First-principles data

crystal	space group	functional	remark	shortest distance between two atoms [Å]
FeCo4Ni8	C2/m	GGA-PBEsol	-	2.425
Ag3O4	P21/c	r²SCAN	-	2.033
monoclinic Ba₅Mg₄In₄	C2/m, monoclinic	r²SCAN	-	2.977
monoclinic Ti₄AlSb	C2/m, monoclinic	r²SCAN	-	2.780
monoclinic Pb₂Sn₄S₃Se₃	P2/m, monoclinic	r²SCAN	-	2.918
monoclinic V₃S₄	C2/m, monoclinic	GGA-PBEsol	not the ground state	2.283
B4P2AsSb	Cm	HSE06	-	1.928
monoclinic CaScCuSe₃	P2₁/m, monoclinic	HSE06	-	2.446
imiterite Ag₂HgS₂	-	HSE06	-	2.381
CoPd2	C2/m	GGA-PBEsol	-	2.452
BaSF	C2/m	HSE06	-	2.095
monoclinic Ti₃CuGa₃	C2/m, monoclinic	r²SCAN	-	2.404